Simulation summary

| crystal | symmetry | method | phonon-limited resistivity at 300 K [μΩ cm] |
|---|---|---|---|
| WTaGe$_{2}$Si$_{2}$ | Cm | PBEsol | 14.9 |
| BaPtGa$_{3}$ | I4mm | r2SCAN | 25.0 |